Calculated properties

r2SCAN+rVV10 run on NbNi2Te2Se (space group P-1), neutral Se-on-Nb antisite, calculated in a cell of 36 atoms finished: average outward breathing displacement of the defect's nearest neighbours = 0.085 angstrom, maximum change in position of a host atom = 0.439 angstrom
rVV10 run on Hf2Zr2TiSe10 (space group Cm) finished: mean atomic volume = 25.3 Å3/atom
r2SCAN run on Mg2Pd10Al3Ga (space group Amm2) finished: theoretical density = 8.885 g/cm3, mean distance to the closest neighbouring atom = 2.626 angstrom, lattice parameter a = 5.785 angstrom, b-axis lattice constant = 5.790 angstrom, length of lattice vector c = 14.10 angstrom, average distance d_avg from Al to the 12 nearest atoms = 2.680 angstrom
HSE06+D3(BJ) run on 2H-NbSe2 (space group P63/mmc), Te substituting for Nb, 1 in 8 (remark: doubtful: this method may have relaxed the cell to another structure than the given one) finished: substitution energy E_sub = 4.07 eV
HSE06 run on Mo5Al (space group C2/m) finished: elastic Debye temperature θD = 484.1 K
optB88-vdW run on In4Al4P6SbAs (space group Cm) (remark: doubtful: it includes the strain energy of another functional's geometry) finished: energy of mixing ΔE_mix (reference states: In2Al2P3Sb and In2Al2P3As, both in space group R3m) = 2.116 meV/atom
LDA run on SnZrBr6 (space group R-3), Se replacing Br, sublattice concentration 1/24 (remark: doubtful: the moment doesn't fit the electron count, so bands are partly filled on this k-mesh) finished: total spin magnetic moment of the cell = 0.740 μ_B, maximum atom-resolved spin moment = 0.222 μ_B
PBEsol run on TaRhP (space group Pnma), (010) surface, 7.5 Å film finished: density of states N(E) averaged over approximately EF ± 0.2 eV = 0.717 states/eV per atom
HSE12+SOC run on Y3AlN (space group Cmcm), neutral missing Y atom (15-fold site), calculated in a cell of 30 atoms finished: density of states N(E) averaged over approximately EF ± 0.4 eV = 0.406 states/eV per atom
LDA run on InAl4AsSb4 (space group R3m), (11-20) surface, 4.3 Å film finished: electron affinity = 3.83 eV
LDA run on KTlInTiCl6 (space group R3) finished: density of states N(E) averaged over approximately EF ± 0.4 eV = 0.430 states/eV per atom, electron spin polarization in an energy window around EF = 87.74 %, maximum atom-resolved spin moment = 0.828 μ_B
HSE06 run on ZrPt5Sb (space group P4/mmm), Ta replacing Zr, sublattice concentration 1/4 finished: density of states N(E) averaged over approximately EF ± 0.4 eV = 0.420 states/eV per atom